Task: estimate the r2SCAN result for Fr₃Cs₃H₂F₄ (C2/m, #12).
Answer: directionally averaged hole effective mass (harmonic mean) 8.169 mₑ, maximum phonon frequency at Γ (simulation cell) 676.5 cm^-1 and mixing energy relative to Fr₃HF₂ and Cs₃HF₂ in the P-3m1 structure 1.387 meV atom⁻¹

Q: What does r2SCAN give for Si₄C₃Ge (P-43m, #215) (biaxially strained by +3% in the (001) plane)?
A: The crystal density is 3.490 g/cc, the average nearest-neighbour interatomic distance is 2.018 Å, the distance from germanium to the closest atom in its first coordination shell is 2.220 Å, the maximum first-shell Ge–neighbour separation r_max is 2.220 Å and the strain along the (001) plane normal is -2.076 %.

Q: What does BEEF-vdW give for Te2As2S (R-3m)?
A: The volume per atom is 27.2 Å^3/atom.

Task: estimate the HSE06 result for Mn₅Fe (P-62m, #189).
Answer: volume per atom 10.0 Å^3/atom

Task: estimate the r2SCAN+D4+SOC result for KTlS₃ (Cmc2₁, #36).
Answer: formation energy from the elements -0.65 eV/atom

Task: estimate the HSE06 result for GaAlB₂N₄ (Pm, #6) (biaxially strained by +3% in the (010) plane).
Answer: theoretical E_g (direct) 4.857 eV, strain energy 30.79 meV atom⁻¹ and mean in-plane stress σ_∥ (positive = tensile) 19.63 GPa

Task: estimate the r2SCAN+rVV10 result for Ga2Al2BN5 (R3m).
Answer: directionally averaged hole effective mass (harmonic mean) 0.649 mₑ

Task: estimate the PBEsol result for Hf₂GaO (P6₃/mmc, #194).
Answer: bulk modulus K 163 GPa